Compound  Symmetry  System  Functional  Remark  Surface energy [J/m²]
O3-sodium chromium oxide(101̄4)  -  -  r2SCAN+U  -  1.07
Bi2Sn4Se7  C2/m  (11-1) surface  RPBE  -  0.03
TeSe(110)  P1, triclinic  -  r2SCAN+rVV10  -  0.24
Zn₁₆Ge₁₅SiAs₈P₂₄(11̄0)  P1, triclinic  -  r2SCAN  -  0.88
Ba2ZnP2  Ibam  (010) surface  r2SCAN+rVV10  -  0.48
Dy₂CdS₄(100)  Fd3̄m, cubic  -  r2SCAN  -  0.68
SrInBi₂(212)  P4/mmm, tetragonal  -  r2SCAN+rVV10  -  0.56
Ga₃VO₇(022̄1)  R3m, rhombohedral  -  r2SCAN  may be polar  1.21